DFT results

tetragonal Nb₂Pt (space group P4/nmm) by r2SCAN+rVV10 → average volume per atom 17 Å^3/atom
monoclinic Ag₄CuIrNi (space group Cm) by r²SCAN → E_form 0.3 eV/atom
Zr3Se4 (space group C2/m) by r2SCAN+SOC (remark: doubtful: it includes the strain energy of another functional's geometry) → E_form -1.5 eV/atom
AsCoHfZr, thin film exposing the (100) face, approximately 10 Å thick, indexed in the ordered unit cell, with Bi on the outermost As sites by HSE → calculated VBM–CBM gap 0.0 eV